Calculated properties

amorphous SiO2 surface bearing 4.1 OH groups per nm², reaction O-H* + O-Mg(C5H5)* → (O)2Mg* + CpH (later ligand exchange; following O-H* + MgCp2 → O-Mg(C5H5)* + CpH; the grafted Mg is bonded to one O and one OH of the surface), in-plane supercell area 1.45 nm² by HSE06-D3(BJ)//r2SCAN+rVV10 (remark: not checked against measurements; one patch of a glass that a learned potential made) -> energy change of reaction, final state = separated products 1.58 eV, ΔE_rxn (separated products, best site found) 1.59 eV, surface reaction energy excluding product desorption 0.23 eV, desorption energy of the gaseous product 1.35 eV
elementary step cyclo[C(CH2CH3)(O)CHCHCHCHCH]* + O* -> cyclo[C(CH2CH3)(O)CHCCHCHCH]* + OH* on the Ru(0001) surface by optB88-vdW//rev-vdW-DF2 (remark: not checked against measurements) -> surface reaction energy ΔE, each adsorbate in its own cell 1.08 eV
SiH2Br(ads) → SiHBr(ads) + H(ads) on C54-TiSi2(131) (Si/Ti termination, a < b < c) by RPBE//rev-vdW-DF2 (remark: not checked against measurements) -> surface reaction energy ΔE, each adsorbate in its own cell -0.24 eV
reaction Mo(acac)* → Mo(CH3C(O)CHC(CH2)O)* + H* on Mo(321), acac: acetylacetonate by r2SCAN+rVV10//rev-vdW-DF2 (remark: this method puts whole depositions too far uphill) -> surface reaction energy ΔE, each adsorbate in its own cell -0.80 eV
amorphous WO3 with 4.1 OH per nm² (a model of tungsten's native oxide), reaction O-H* + Si(nPr)(OMe)3 → O-Si(nPr)(OMe)2* + MeOH (Si(nPr)(OMe)3 = trimethoxy(propyl)silane), 1.46 nm² cell by HSE06-D3(BJ)//r2SCAN+rVV10 (remark: not checked against measurements; one patch of a glass that a learned potential made) -> energy of the adsorbed products relative to the separated reactants -1.58 eV, reaction energy including product desorption, relative to the separated reactants -0.82 eV, ΔEr for non-interacting reactants going to non-interacting products, with the surface annealed -0.99 eV, desorption energy of the gaseous by-product 0.76 eV
a-Al3O3N, reaction Al-N + H2O → Al-OH + H-N of one molecule with one Al-N bond, r(Al–N) = 1.87 Å, one bond selected for low ETS, attacked Al CN = 3 (O) + 1 (N), leaving N CN = 4 (Al), θ(Al–N–Al) = 87°/116°/129° to this bond by r2SCAN+rVV10 (remark: this method missed its lab check on reaction energies; a learned potential made the glass; other bonds change too; the search is unsure in glasses with a metal; the attacked bond doesn't fully break) -> net reaction energy E_rxn (reference: molecule in vacuum and empty glass matrix, negative values favorable) 0.18 eV
elementary step SiHI* + * → SiH* + I* on TaSi2(10-12) with Si termination by rev-vdW-DF2 (remark: not checked against measurements; the surface itself rearranges) -> surface reaction energy ΔE, each adsorbate in its own cell -0.61 eV
CH3OH* dissociation into CH3* and OH* on the Al/Rh-terminated RhAl(110) surface by RPBE//rev-vdW-DF2 (remark: not checked against measurements) -> surface reaction energy ΔE, each adsorbate in its own cell -0.28 eV
Ga2O3(010) (β phase, bare surface), ligand transfer O* + Hhfac → O-H* + hfac*, which hands hfac to a top Ga atom (originally bonded to 3 O), 1.37 nm² slab cell by r2SCAN+rVV10 (remark: not checked against measurements; the surface is metastable, as it has a lower form) -> energy of reaction, separated reactants to product -3.05 eV, reaction energy (from the separated reactants to the product, in the surface's lowest form found) -3.30 eV
elementary step AlHCl* + * → AlH* + Cl* on Cu(111) by r2SCAN+rVV10//rev-vdW-DF2 (remark: this method puts whole depositions too far uphill) -> surface reaction energy ΔE, each adsorbate in its own cell 0.34 eV
amorphous HfO2 with 6.7 OH per nm², reaction O-H* + Hf(NMe2)4 → O-Hf(NMe2)3* + HNMe2 (Hf(NMe2)4 = tetrakis(dimethylamido)hafnium) at a full inhibitor layer of methanesulfonic acid (bound by MeSO3H + OH* → CH3SO3* + H2O; 4.2 per nm²), less one molecule per cell,, 1.19 nm² cell by rev-vdW-DF2//r2SCAN+rVV10 (remark: not checked against measurements; one patch of a glass that a learned potential made; the reference layer relaxed to a lower form) -> energy of the adsorbed products relative to the separated reactants -0.31 eV
elementary step PF2* + * → PF* + F* on Rh(111) by optB88-vdW//rev-vdW-DF2 (remark: not checked against measurements) -> surface reaction energy ΔE, each adsorbate in its own cell 0.39 eV
clean (0001) surface of cobalt, reaction Ru(tmm)(CO)3 → C7H5O3Ru* + H* (by C-H scission; Ru(tmm)(CO)3 = tricarbonyl(trimethylenemethane)ruthenium) at a full inhibitor layer of (dimethylamino)trimethylsilane (bound by SiMe3(NMe2) → SiC5H14N* + ½ H2; 2.0 per nm²), less one molecule per cell,, in-plane cell area 1.47 nm² by rev-vdW-DF2//r2SCAN+rVV10 (remark: not checked against measurements; no path to this product was searched) -> energy of the adsorbed products relative to the separated reactants -2.79 eV
otherwise H-terminated 4H-SiC(11-20), reaction C2H5* → H* + C2H4(g) (β-hydride elimination; the group's β H atom goes to the Si atom that bore the alkyl) at two bonded surface atoms (Si-C2H5 and C-H), in-plane supercell area 1.07 nm² by HSE06-D3(BJ)//r2SCAN+rVV10 (remark: not checked against measurements) -> energy change of reaction, final state = separated products 1.64 eV, surface reaction energy excluding product desorption 1.39 eV, desorption energy of the gaseous product 0.25 eV
HCl_ads + O_ads -> OH_ads + Cl_ads on CoAl(110) (mixed Al/Co-terminated) by optB88-vdW//rev-vdW-DF2 (remark: not checked against measurements) -> surface reaction energy ΔE, each adsorbate in its own cell -1.26 eV
the reaction Al(CH3)3F* → Al(CH3)3* + F* on Al-terminated Al3Ti(110) by r2SCAN+rVV10//rev-vdW-DF2 (remark: this method puts whole depositions too far uphill) -> surface reaction energy ΔE, each adsorbate in its own cell -0.02 eV